First-principles data

Ta5N6 (P63/mcm, #193) / the Boltzmann equation for a metal (on r2SCAN's electron-phonon coupling, with PBEsol's spin-orbit correction) / mean free path of electrons at 300 K in r2SCAN, with any correction for spin-orbit coupling: 1.3 nm / phonon-limited resistivity at 300 K: 156.53 μΩ cm / resistivity at 300 K of a square wire 8 nm wide in r2SCAN, with any correction for spin-orbit coupling: 132.0 μΩ cm / Drude lifetime of the electrons at 300 K in r2SCAN, with any correction for spin-orbit coupling: 3.7 fs / ratio of the highest to the lowest resistivity by direction in r2SCAN, with any correction for spin-orbit coupling: 1.50 / phonon-limited resistivity at 300 K along the best direction in r2SCAN, with any correction for spin-orbit coupling: 121.73 μΩ cm